First-principles data

monoclinic CoO6Sr2Ta (space group C2/m) by r2SCAN+U shifted to the HSE06 gap -> photon energy hν at the 10 per micron onset of direct absorption 4.46 eV, 589 nm absorption coefficient due to k-conserving transitions 0.00 per μm, photovoltaic efficiency limit of a 0.5 μm film from direct optical transitions 0.0 %
orthorhombic AgCs2I3 (space group Pnma) by r2SCAN+rVV10 -> calculated band gap Eg 3.17 eV